low-density non-crystalline InGaZnO4 (mass density 5.24 g/cm³), O atom (bonded to 1 Ga and 2 Zn; 3.54 Å from the defect) at interstitial H (charge +1; as a hydroxyl; nearest metals Ga at 2.4 Å, Ga at 2.5 Å, Zn at 2.9 Å, Zn at 3.1 Å and Ga at 3.2 Å) / LAK on r2SCAN geometries (remark: such values missed their lab check; a learned potential made the glass) / ¹⁷O quadrupole coupling C_Q (eQV_zz/h) -4.57 MHz
amorphous In-Ga-Zn oxide (In:Ga:Zn = 2:1:1), O atom (bonded to 3 In; 3.49 Å from the defect) at an O vacancy (charge 0; the missing O was bonded to 2 In and 2 Zn; nearest metals Zn at 1.6 Å, In at 1.9 Å, In at 2.2 Å, Zn at 2.4 Å and In at 3.5 Å) / LAK on r2SCAN geometries (remark: such values missed their lab check; a learned potential made the glass) / ¹⁷O quadrupole coupling C_Q (eQV_zz/h) 4.07 MHz
amorphous multicomponent oxide with In, Ga and Zn cations in a mole ratio of 1:1:2, O atom (bonded to 1 In, 1 Ga and 1 Zn; 2.56 Å from the defect) at interstitial H (charge -1; as H on metal; nearest metals Zn at 1.7 Å, In at 2.1 Å, Zn at 2.3 Å, Ga at 2.6 Å and In at 3.2 Å) / HSE06 on r2SCAN geometries (remark: such values missed their lab check; a learned potential made the glass; usually not the lowest form at this charge) / ¹⁷O quadrupole coupling C_Q (eQV_zz/h) 4.83 MHz
amorphous multicomponent oxide with In, Ga and Zn cations in a mole ratio of 4:2:3, O atom (bonded to 2 In and 1 Ga; 2.89 Å from the defect) at interstitial H (charge +1; as a hydroxyl; nearest metals Zn at 2.4 Å, In at 2.5 Å, Zn at 2.5 Å, In at 2.6 Å and In at 2.6 Å) / DFT-r2SCAN (remark: such values missed their lab check; a learned potential made the glass) / ¹⁷O quadrupole coupling C_Q (eQV_zz/h) 5.01 MHz / EFG tensor asymmetry 0.13